First-principles data

1. the second transition state in the aqueous cleavage of the Hf-O bond of Hf(OH)3-OHf(OH)3 (a cluster model of HfO2) by HF2⁻, 3 further explicit waters, etchant at 1 mol/L, a path on which the metal first binds the new group; at this point: Hf-F forms: ωB97M-V/SMD//B3LYP-D4 Wiberg index of the scissile Hf–O bond to the leaving group 0.45, charge of the central Hf in Knizia's intrinsic atomic orbital scheme 1.75 e, partial charge on the leaving oxygen from intrinsic atomic orbital analysis -0.84 e, Wiberg bond index of the forming Hf–F bond 0.10
2. the second transition state in the aqueous cleavage of the Hf-O bond of Hf(OH)3-OZr(OH)3 (a cluster model of doped or mixed HfO2) by F⁻, 3 further explicit waters, etchant at 1 mol/L, a path on which the metal first binds the new group; at this point: Hf-O breaks: ωB97M-V/SMD//B3LYP-D4 Wiberg index of the scissile Hf–O bond to the leaving group 0.07, charge of the central Hf in Knizia's intrinsic atomic orbital scheme 1.80 e, partial charge on the leaving oxygen from intrinsic atomic orbital analysis -0.90 e
3. the second transition state in the aqueous cleavage of the Hf-O bond of Hf(OH)3-OAl(OH)2(H2O) (a cluster model of doped or mixed HfO2) by F⁻, 3 further explicit waters, etchant at 1 mol/L, a path on which the metal first binds the new group; at this point: Hf-O breaks: ωB97M-V/SMD//B3LYP-D4 Wiberg index of the scissile Hf–O bond to the leaving group 0.12
4. transition state 1 for breaking the Hf–O bond of the HfO2 model cluster Hf(OH)F2–OHf(OH)3 by H2O2 in aqueous solution, with the O–O bond of H2O2 staying intact, 3 further explicit waters, etchant at 1 mol/L, a path on which the metal first binds the new group; at this point: Hf-O forms: ωB97M-V/SMD//B3LYP-D4 Wiberg index of the scissile Hf–O bond to the leaving group 0.54, charge of the central Hf in Knizia's intrinsic atomic orbital scheme 1.90 e, partial charge on the leaving oxygen from intrinsic atomic orbital analysis -0.81 e, Wiberg bond index of the forming Hf–O bond 0.09
5. first reaction intermediate formed when the HF2⁻ ion cleaves the Hf-O bond of Hf(OH)3-OHf(OH)3 (a model cluster for HfO2) in aqueous solution, 6 further explicit waters, etchant at 1 mol/L, a path on which the metal first binds the new group; at this point: with the bond whole and a new group other than water on the metal: ωB97M-V/SMD//B3LYP-D4 Wiberg index of the scissile Hf–O bond to the leaving group 0.47, charge of the central Hf in Knizia's intrinsic atomic orbital scheme 1.74 e, partial charge on the leaving oxygen from intrinsic atomic orbital analysis -0.82 e, Wiberg bond order (WBO) of the new hafnium–fluorine bond 0.62